1. PbIn3Ag2 (space group Fmm2): DFT (r2SCAN) formation energy -0.01 eV per atom